DFT results

When the reaction Hf(NEtMe)4 → C12H31HfN4* + H* (by C-H scission; Hf(NEtMe)4 = tetrakis(ethylmethylamido)hafnium) at a full inhibitor layer of pyridine (bound by pyridine → pyridine*; 2.5 per nm²) on bare Ru(0001) (1.57 nm² cell) is calculated with rev-vdW-DF2//r2SCAN+rVV10 (remark: not checked against measurements; the inhibitors move aside, over an unknown barrier), the transition-state level, with the zero of energy at the separated reactants is 0.31 eV, the activation energy from the adsorbed state is 0.47 eV, the inhibitor-induced shift in transition-state energy (inhibited minus uninhibited surface, each at its best site) is 3.01 eV and the reaction energy to the adsorbed products, relative to the separated reactants is -0.14 eV.

When the reaction [C5H7O2]* + Hf(NMe2)4 → NMe2* + [C5H7O2]Hf(NMe2)3* (Hf(NMe2)4 = tetrakis(dimethylamido)hafnium) at a full inhibitor layer of acetylacetone (enol) (bound by Hacac + OH* → C5H7O2* + H2O; 3.3 per nm²), less one molecule per cell, on amorphous HfO2 with 6.7×10¹⁴ OH/cm² (1.19 nm² of surface per supercell) is calculated with optB88-vdW//r2SCAN+rVV10 (remark: not checked against measurements; from a constrained structure, not a true saddle; one patch of a glass that a learned potential made; the constraint may raise the top), the transition-state level, with the zero of energy at the separated reactants is 0.98 eV and the activation energy from the adsorbed state is 1.97 eV.